Li2ZnGeO4 in No. 31, (1 1 0) surface plane, 8.2 Å slab | r²SCAN | ionization potential (IP) 6.28 eV
MgZn2O3 in No. 20, (1 1 0) surface plane, 12.9 Å slab | r²SCAN | ionization potential (IP) 6.32 eV
Sr3Cu2O5 in No. 71, (0 1 0) surface plane, 3.9 Å slab | HSE06 | ionization potential (IP) 3.81 eV
Cs2CaF4 in No. 139, (0 0 1) surface plane, 14.7 Å slab | r²SCAN | ionization potential (IP) 6.33 eV
BaBi2O6 in P-31m, (11-20) surface, 8.4 Å film | LDA | ionization potential (IP) 7.08 eV
ordered CdS0.5Se0.5 in No. 156, (11-20) surface plane, 4.2 Å slab | PBEsol | ionization potential (IP) 6.00 eV
MgPb3S4 in No. 166, (11-20) surface plane, 4.0 Å slab | HSE06 | ionization potential (IP) 5.57 eV
SrCaHgAs2 in No. 36, (0 1 0) surface plane, 17.0 Å slab | PBEsol+D3 | ionization potential (IP) 2.39 eV